Q: What does HSE give for substitutional Ta on the Y site in Al₅Y₃O₁₂ garnet?
A: The emission bandwidth at 300 K for hole capture by a center of charge +1 is 0.69 eV.

Q: What does HSE06 ΔSCF on r²SCAN+rVV10 geometries give for a C atom (in C2H6Al; bonded to 3 H and Al; C-Al 2.02 Å) of the adsorbed product of the step O-SiMe3* + Al2Me6 → O-Al2Me5* + SiMe4 (earlier: SiMe3(NMe2) binds at O-H and loses NMe2 as HNMe2) on hydroxylated (0001) surface of α-Al₂O₃ with a bridging OH density of 15.3 nm⁻² (adsorption density 0.73 nm⁻²) (remark: its lab check passed, but had no case like this; the product may have lower forms)?
A: The EB(C 1s) (adsorbate-free surface E_vac = 0, calibrated to one experimental line) is 288.07 eV.

Task: estimate the rev-vdW-DF2//r²SCAN+rVV10 result for Pt(MeCp)Me3 adsorbed on amorphous HfO2 with 6.7 OH per nm² (non-dissociative adsorption, θ = 0.84 nm⁻²) (remark: not checked against measurements; one small patch, and a learned potential made the glass).
Answer: adsorption energy (negative if bound) -0.86 eV

Task: estimate the GGA-PBEsol result for Ni-doped Cu(111) with 0.25 ML Ni substituted in the surface layer (remark: the added element's arrangement is assumed).
Answer: E_vac − EF 5.02 eV

Task: estimate the ωB97M-V//r²SCAN+rVV10 result for the etch step (*O)SiF3 + *Si-F → *O-*Si + SiF4(g) (SiF4 leaving, with a neighbour's F; once the site has reacted with 2 HF) on α-cristobalite SiO2(101) with 4.9 F per nm² (1.63 nm² cell) (remark: r2SCAN+rVV10 missed its lab check on barriers; a lower path may exist).
Answer: energy barrier 3.01 eV and barrier for the reverse step, starting from the adsorbed products 0.39 eV

Task: estimate the RPBE on rescaled r²SCAN geometries result for a self-supporting film (orientation (111), thickness 0.71 nm) of Ag (#225) (3 monolayers) (remark: this method missed its lab check on elements' work functions).
Answer: workfunction ϕ 4.31 eV

Task: estimate the PBEsol on r²SCAN geometries result for the model's only O atom bonded to one Ta in the amorphous Ta2O5 in a stack of TiN(001)/a-Ta₂O₅/TiN(001) stack (remark: atoms' shifts narrowly missed their lab check; one small model of the interface; the shift's zero is unsure by a few tenths of an eV).
Answer: initial-state O 1s binding-energy shift (relative to the mean line 3 to 5.5 Å from the metal in the amorphous Ta2O5) -0.88 eV

Task: estimate the HSE result for a Si vacancy near the interface of SiO2 on 4H-SiC(11-20) (interface 2, 2.2 Å deep in SiC (4H polytype), site with C coordination number 4) (remark: one site in one model; the defect moves or rebonds away from this site; includes a wider rearrangement of the stack; this method missed its lab check; includes rebonding).
Answer: mass-weighted structural difference between the equilibrium geometries in charge states +1 and -1 7.8 amu^½ Å

Task: estimate the r²SCAN on r²SCAN+rVV10 geometries result for a C atom (bonded to H, O and 2 C) of intact adsorbed iPrOH on (2×2)-O_fcc/Ir(111) at θ_O = 0.25 (adsorption density 0.98 nm⁻²).
Answer: net Bader charge of the carbon atom in the ground state 0.43 e, Bader atomic charge q(C) in the core-hole final state, hole charge counted -0.64 e and increase in the adsorbate's Bader electron population with the core hole (an overestimate of the charge transfer) 0.32

Q: What does r²SCAN give for an O atom (bonded to 1 In and 2 Ga; to 2 In and 1 Ga without the defect; 3.74 Å from the defect) at interstitial H (charge +1; as a hydroxyl; nearest metals Ga at 2.2 Å, Zn at 2.3 Å, Zn at 2.4 Å, In at 3.1 Å and Ga at 3.1 Å) in low-density non-crystalline InGaZnO₄ (mass density 4.75 g/cm³) (remark: such values missed their lab check; a learned potential made the glass; includes a lasting rearrangement of the glass)?
A: The ¹⁷O QCC (C_Q) is 5.50 MHz and the quadrupolar asymmetry parameter ηQ is 0.74.

Task: estimate the PBEsol ΔSCF on r²SCAN+rVV10 geometries result for a C atom (in C3H12HfN3; bonded to 3 H and N) of the adsorbed product of the step N-Hf(NH2)(NEtMe)2* + NH3 → N-Hf(NH2)2(NEtMe)* + HNEtMe (earlier: Hf(NEtMe)4 binds at N-H and loses NEtMe as HNEtMe, then NH3 replaces the grafted group's NEtMe with NH2, releasing HNEtMe) on NH₂- and NH-covered beta-phase Si₃N₄(0001) (6.0 and 6.0 per nm², respectively) (adsorption density 0.67 nm⁻²) (remark: its lab check passed, but had no case like this; the product may have lower forms).
Answer: EB(C 1s) (adsorbate-free surface E_vac = 0, calibrated to one experimental line) 289.45 eV

Q: What does rev-vdW-DF2 give for an ordered monolayer of the phosphonic acid C11H25O3P (R-PO(OH)2 → RPO3H* + ½ H2, R = undecyl) on unmodified ruthenium (0001) (molecular coverage 4.54 nm⁻², 2 per periodic cell)?
A: The total number of gauche linkages in the tails is 0 per cell, the avg. no. of bonds to substrate is 3 per molecule and the average adsorbate–substrate bond length d(O–Ru) is 2.23 Å.

Q: What does B2GP-PLYP-D3(BJ)//ωB97X-D3(BJ) give for gaseous Li(allyl) (name: (allyl)lithium) (remark: not checked against measurements; more diffuse functions might bind the anion more)?
A: The EA_adiab is 0.18 eV and the VDE (anion) is 0.18 eV.

Task: estimate the HSE result for a vacant C site next to substitutional As on the Si site in 4H-SiC (#186) (energetically preferred configuration in each charge state) (remark: not checked against measurements).
Answer: change in defect formation energy at -1.5% volumetric strain under hydrostatic deformation, charge state -1, Fermi level at the VBM 18 meV, change in defect formation energy at +1.5% volumetric strain under hydrostatic deformation, charge state -1, Fermi level at the VBM -27 meV, formation enthalpy change of the defect in charge state -1 with -2% equibiaxial strain in the (001) plane, Fermi energy at the valence-band edge -242 meV, strain-induced shift in formation energy for the lowest-energy defect orientation, uniaxial stress along [100], -1% strain, q = -1, EF = E_VBM -210 meV and strain-induced shift in formation energy for the lowest-energy defect orientation, uniaxial stress along [100], +1% strain, q = -1, EF = E_VBM -149 meV

Task: estimate the r²SCAN result for an O atom (bonded to 1 Ga and 3 Zn; 2.81 Å from the defect) at interstitial H (charge +1; as a hydroxyl; nearest metals Zn at 2.5 Å, Zn at 2.5 Å, Zn at 2.7 Å, Zn at 2.9 Å and Zn at 3.2 Å) in a-GaZnO (Ga:Zn = 1:2) (remark: such values missed their lab check; a learned potential made the glass; includes a lasting rearrangement of the glass).
Answer: ¹⁷O QCC (C_Q) 3.50 MHz and quadrupolar asymmetry parameter ηQ 0.26

Task: estimate the a collision-limit estimate on PBE0-D3(BJ) result for the gas-phase reaction GaMe2(OSiMe3) → GaMe2 + OSiMe3 (remark: not checked against measurements).
Answer: log10(k∞,max/s⁻¹) at 200 °C -31.3, log10(k∞,max/s⁻¹) at 300 °C -22.5 and log10(k∞,max/s⁻¹) at 400 °C -16.3

Task: estimate the LAK ΔSCF on r²SCAN geometries result for an In atom (neighbours O at 2.07, 2.13, 2.17 and 2.40 Å; H at 1.82 Å; nearest metal Ga at 3.13 Å; 1.82 Å from the defect) at interstitial H (charge -1; as H on metal; nearest metals In at 1.8 Å, In at 2.2 Å, Ga at 2.6 Å, In at 2.8 Å and In at 3.4 Å) in a-In–Ga–Zn–O with cation ratio In:Ga:Zn = 3:1:1 (remark: not checked against measurements; a learned potential made the glass; usually not the lowest form at this charge; includes a lasting rearrangement of the glass; without the cell's charged background, about 0.2 eV higher per unit of positive charge).
Answer: In 3d core-level binding energy shift relative to the In average in the defect-free film 0.13 eV

Q: What does RPBE-D3//r²SCAN+rVV10 give for AlMe2Cl adsorbed on diamond(111), with one H on each top C atom (non-dissociative adsorption, θ = 1.14 nm⁻²) (remark: not checked against measurements; counts from the monomer, though the vapour can be largely dimers)?
A: The adsorption energy (negative if bound) is -0.43 eV.

Q: What does r²SCAN give for La/Ta co-substituted Pca2₁ ZrO₂ (La on 3.12% of cation sites, Ta on 3.12% of cation sites) (at zero stress, single quasirandom Zr₃₀LaTaO₆₄ supercell without domain walls, tensor axes: 1 long axis, 3 along P (P = 0 in fluorite)) (remark: not checked against measurements)?
A: The C44 is 84 GPa, the C55 is 79 GPa and the C66 is 116 GPa.

Task: estimate the RPBE//rev-vdW-DF2 result for the reaction HI* + Br* → HBr* + I* on Mo(110) precovered with 6.2 Br per nm² (1.12 nm² cell) (remark: not checked against measurements).
Answer: ΔE_rxn (species adsorbed separately) -0.05 eV

Q: What does r²SCAN give for S occupying Sc sites at the coincidence-lattice interface of Al₃Sc(111) against N-terminated TiN(111) (most compressed Sc site, solute density 1/0.87 nm⁻², coincidence cell 1:4, twist 0°, ε(TiN) = -3.4%, -3.4%) (remark: not checked against measurements; an idealized interface, with no sites tried inside the TiN; the solute relaxes over 1 Å off that site)?
A: The E_seg relative to a substitutional site in bulk Al₃Sc (negative if bound) is -0.33 eV.

Q: What does r²SCAN-D4//PBE0-D3(BJ) give for the gas-phase reaction Rh(iPr-amd)(C2H4)2 + H2 → RhH(C2H4)2 + HiPr-amd (iPr-amd: N,N'-diisopropylacetamidinato) (remark: not checked against measurements)?
A: The molar enthalpy of reaction, Δ_rH_m, at 298 K is 84.7 kJ/mol.

Q: What does r²SCAN+rVV10 + transition-state theory with a kT/h prefactor give for a regular Al-O bond near the interface of Al2O3 on GaN(0001) (1.6 Å into the amorphous Al2O3 from interface 1, the Ga face, (0001), of GaN against Al2O3, total charge 0, reaction: among the atoms of Al-O + HF, a step that breaks O-Al, Al-O and O-Al and forms Ga-O, O-Al, O-Al, O-Al, Al-O and Al-F) (remark: one path at one site in one model; a more direct path may be much lower; not checked against measurements)?
A: The log10 of the forward rate per second (at 125 °C) is 0.9, the log10 of the forward rate per second (at 400 °C) is 6.0, the log10 of the reverse rate per second (at 125 °C) is -1.9 and the log10 of the reverse rate per second (at 400 °C) is 4.4.

Task: estimate the HSE result for the •Ga≡As3 defect near the Al₂O₃/In₀.₅Ga₀.₅As(110) interface (1.1 Å into the In0.5Ga0.5As from interface 1, the upper (110) face of In0.5Ga0.5As against Al2O3, Fermi level at the VBM of In0.5Ga0.5As, against H2 molecules) (remark: one site in one model; not checked against measurements).
Answer: formation energy in charge state +1, referenced to the H-passivated site -0.36 eV and formation energy in charge state 0, referenced to the H-passivated site 0.66 eV

Q: What does transition-state theory on optB88-vdW//r²SCAN+rVV10 give for MoCl5 adsorbed on a full inhibitor layer of hexanethiol (bound by HexSH → C6H13S* + ½ H2; 6.1 per nm²) on bare W(110) slab (1.48 nm² slab cell, gas phase at 10 Pa) (remark: not checked against measurements; each molecule is taken to wait as the bound ion; the adsorbed precursor is ionized, so this holds only at about one per cell; with estimated vibrations)?
A: The log10 of the equilibrium fractional coverage by the intact molecule at 400 °C, ignoring reactions is -4.3.

Q: What does r²SCAN give for Hg solute at the Σ9(221)[11̄0] STGB in fcc Al (one solute per 0.96 nm² of GB, occupying the Al site that is most compressed) (remark: this method missed its lab check)?
A: The segregation energy ΔE_seg from a bulk Al substitutional site (negative if bound) is 0.03 eV.

Q: What does HSE give for substitutional Mn on the In site in zinc-blende InAs (#216) (remark: this method missed its lab check)?
A: The q_max (stable charge states) is 0.00 e and the lowest thermodynamically stable charge state is -1 e.

Q: What does rev-vdW-DF2 give for AlH₃(ads) on Al₃Ti(110) with Al termination?
A: The nearest-neighbour distance from adsorbate Al to surface Al is 2.64 Å, the nearest-neighbour Al_ads–Ti_surf distance is 2.79 Å, the nearest-neighbour H_ads–Al_surf distance is 1.73 Å and the longest aluminum-hydrogen bond length in the adsorbate is 1.81 Å.

Q: What does rev-vdW-DF2 give for the reaction SiHBr* → SiBr* + H* on Si-terminated hexagonal MoSi2(10-11) (remark: this method missed its lab check)?
A: The activation energy from the adsorbed reactant is 0.05 eV.

Task: estimate the r²SCAN result for an O atom (bonded to 1 In, 1 Ga and 1 Zn; 3.82 Å from the defect) at interstitial H (charge +1; as a hydroxyl; nearest metals Ga at 2.4 Å, Zn at 2.5 Å, Zn at 2.8 Å, Zn at 2.9 Å and Zn at 2.9 Å) in a-In–Ga–Zn–O with cation ratio In:Ga:Zn = 1:3:2 (remark: not checked against measurements; a learned potential made the glass; without the cell's charged background, about 0.2 eV higher per unit of positive charge; with the core hole its sign may differ).
Answer: O 1s BE shift (initial state only) vs. mean O BE of the defect-free film 0.13 eV and defect-induced initial-state shift in the O 1s binding energy of the same atom -0.06 eV

Task: estimate the rev-vdW-DF2//r²SCAN+rVV10 result for the reaction 1/2 H2(g) → H(surface) on originally adsorbate-free NiSi(010) (space group setting Pnma, shortest cell edge b) after an uptake of 28.3 H atoms/nm² (surface area of 1.13 nm² per cell) (remark: not checked against measurements; a rebuilt layer, which a real surface needn't reach; the starting surface has a lower form).
Answer: average reaction energy from zero to this coverage -0.08 eV and interval-averaged reaction energy (coverage from 21.3/nm² to the current coverage) 0.16 eV

Q: What does HSE give for substitutional Ga next to substitutional Ga in c-Si (charge -1, spin 1/2, about D3d symmetry, nucleus: Si with 3 Si at 2.34 to 2.36 Å and 1 Ga at 2.38 Å, 2.38 Å from the atom with the most spin, mean of 6 alike) (remark: the isotropic part lacks core polarization)?
A: The ²⁹Si HFC Axx (principal value of smallest magnitude) is -2.27 MHz, the middle principal silicon-29 HFC value by magnitude is -3.08 MHz and the largest-magnitude principal component of A(²⁹Si) is -11.2 MHz.